## PbPtF6 (R-3m)
HSE results
calculated bandgap energy: 3.92 eV

## scandium cobalt sulfide Sc7Co2S2 (Imm2)
HSE results
calculated bandgap energy: 0.00 eV

## Bi2S2Se (Immm)
rev-vdW-DF2 results
calculated bandgap energy: 0.79 eV

## molybdenum chromium carbide Mo3CrC4 (Imm2), (100) surface, slab thickness = 7.1 Å
HLE17 results
calculated bandgap energy: 0.00 eV